Computed values

DFT-r2SCAN gives a neutral Zn-on-Pt antisite in PtZn3 (space group Pm-3m) (32-atom cell, Pt-rich) (remark: doubtful) a formation energy of 2.26 eV. PET-OMat-S (machine-learned potential) predicts that a neutral indium vacancy defect (site 2 of 7) in triclinic In7PAsSb5 (space group P1, triclinic) (28-atom simulation cell, with respect to the elemental phases) has a formation energy of 2.29 eV. r²SCAN+rVV10 predicts that a neutral Pb vacancy in Cs2Pb2STe2 (space group C2/m) (28-atom cell, from the pure elements) (remark: doubtful: it relaxed to a cell whose proportions differ from the given one's by over 8%) has a formation energy of 1.10 eV. DFT-r2SCAN predicts that a neutral native tin interstitial in orthorhombic SnPd2Sr5 (space group Fmmm, orthorhombic) (32-atom simulation cell, with respect to the elemental phases) (remark: doubtful: a label or description may not fit the structure that was computed) has a formation energy of -0.50 eV. DFT-HSE06 gives a neutral nickel vacancy defect (8-fold site) in monoclinic Ga2Ni4Y2Sr (space group C2/m, monoclinic) (27-atom simulation cell, with respect to the elemental phases) (remark: doubtful: it includes the strain energy of another functional's geometry) a formation energy of 0.94 eV. DFT-r2SCAN predicts that a neutral Li interstitial in BaMg2As2 (space group I4/mmm) (45-atom cell, from the pure elements) (remark: doubtful) has a formation energy of 1.33 eV. DFT-HSE06 gives a neutral sodium vacancy defect in hexagonal TlNaO2 (space group P63/mmc, hexagonal) (32-atom simulation cell, with respect to the elemental phases) (remark: doubtful: it includes the strain energy of another functional's geometry) a formation energy of 4.48 eV. PET-OMat-S (machine-learned potential) gives a neutral native hydrogen interstitial in tetragonal BeSrAsH (space group P4/nmm, tetragonal) (32-atom simulation cell, with respect to the elemental phases) a formation energy of 1.23 eV. DFT-PBEsol predicts that a neutral nickel vacancy defect in rhombohedral Ni3PdGeSi3 (space group R3, rhombohedral) (32-atom simulation cell, with respect to the elemental phases) has a formation energy of 0.83 eV. mBEEF predicts that a neutral zinc-on-tellurium antisite defect in trigonal ZnCd3S3Te (space group P3m1, trigonal) (32-atom simulation cell, with respect to the elemental phases) (remark: doubtful: it includes the strain energy of another functional's geometry) has a formation energy of 2.40 eV. optPBE-vdW gives a neutral hafnium vacancy defect in cubic Al4TaHf (space group F-43m, cubic) (48-atom simulation cell, with respect to the elemental phases) a formation energy of 2.37 eV. PET-OMAD-S (machine-learned potential) predicts that a neutral Ti vacancy (site 3 of 3) in Ti5Ru2C3 (space group R-3m) (40-atom cell, from the pure elements) has a formation energy of 5.32 eV. SevenNet-l3i5 (machine-learned potential) predicts that a neutral tellurium vacancy defect (site 2 of 2) in rhombohedral SrBaTe2 (space group R3m, rhombohedral) (28-atom simulation cell, with respect to the elemental phases) has a formation energy of 2.20 eV. vdW-DF-C09 gives a neutral gold vacancy defect in tetragonal Au2VTi5 (space group P-4m2, tetragonal) (32-atom simulation cell, with respect to the elemental phases) (remark: doubtful: it includes the strain energy of another functional's geometry) a formation energy of 4.66 eV. DFT-HSE06 gives a neutral magnesium vacancy defect (13-fold site) in hexagonal Ag4YMg6 (space group P-6m2, hexagonal) (33-atom simulation cell, with respect to the elemental phases) (remark: doubtful: it includes the strain energy of another functional's geometry) a formation energy of 1.12 eV. DFT-HSE06 gives a neutral In vacancy (next to 2 N) in In2Ga2N3As (space group Cm) (32-atom cell, from the pure elements) (remark: doubtful: it includes the strain energy of another functional's geometry) a formation energy of 0.53 eV.